RhAu8 in I4/mmm, +1.5% uniaxial strain along [001] by r²SCAN -> mean transverse strain ε_trans -0.660 %
Ni5Ag3In4 in P3m1, +4.5% uniaxial strain parallel to [11-20] by r²SCAN -> mean transverse strain ε_trans -1.711 %